formula & space group & functional & V(300 K) from r2SCAN with phonon contributions [A^3/atom] \\
\hline
YAgO$_{2}$ & #14 & r2SCAN, at 300 K with vibrations & 14.61 \\